| Crystal | Symmetry | System | Method | Remark | Magnetic moment per atom [μ_B/atom] |
|---|---|---|---|---|---|
| tetragonal Eu1 Si4 Sr1 | I4̄m2 | - | PBEsol | - | 1.14 |
| Br2 Cr1 O2 V1 | - | two-dimensional structure | PBE | doubtful | 0.83 |